Simulation summary

| crystal | symmetry | case | method | remark | defect formation energy E^f for a mid-gap Fermi level [eV] |
|---|---|---|---|---|---|
| CaY2S4 (calcium yttrium sulfide) | #62 | S vacancy, 4c site (0.03, 0.25, 0.88), most favorable growth conditions for this defect | r²SCAN with HSE06 band edges | further charges may be stable | 0.22 |